First-principles data

Crystal; Space group; System; Theory; Remark; net spin moment [μ_B/atom]; expt.
PVO4; I-4; (100) surface, 10.5 Å film; PBE; -; 0.3; -
hexagonal Ru3Ga; P6_3/mmc, No. 194; (0001) surface plane, 4.4 Å film; BLYP; -; 0.0; -
B2 SiCo; -; (110) surface plane, 9.8 Å film; r2SCAN; -; 0.4; -
rhombohedral CdNiSe2; R3m, No. 160; (11-20) surface plane, 8.2 Å film; PBE; -; 0.1; -
tetragonal CoCuAl2; P4/mmm, No. 123; (110) surface plane, 12.2 Å film; vdW-DF-cx; -; 0.1; -
Fe2CoNi2; I4/mmm; (110) surface, 7.0 Å film; PBEsol; -; 1.6; -
Rh3CuPd2; P-62m; -; PBE; -; 0.3; -
Co3Ge2; P-6m2; -; r2SCAN+rVV10; -; 0.6; -
monoclinic FeNi2LiAl2; Pm, No. 6; -; PBE; -; 0.3; -
CoCuAl; -; (100) film, about 7 Å thick, with Sn for the outermost Al; PBEsol; -; 0.2; -
cubic cobalt (Co); Fm-3m, No. 225; -; LDA; -; 1.5; saturation moment per atom = 1.7 μB (fcc, approximate value)
RbNiCl3; P63/mmc; -; r2SCAN; -; 0.4; -
tetragonal FeCo2Ni3; P4mm, No. 99; (110) surface plane, 6.9 Å film; r2SCAN; -; 1.5; -
rhombohedral TaCo3; R-3m, No. 166; (0001) surface plane, 16.4 Å film; PBEsol; -; 0.2; -
rhombohedral MnCoSn2O6; R3, No. 146; -; PBE+U; not the ground state; 0.8; -
tetragonal KFe2As2; I4/mmm, No. 139; (101) surface plane, 7.2 Å film; r2SCAN; -; 1.1; -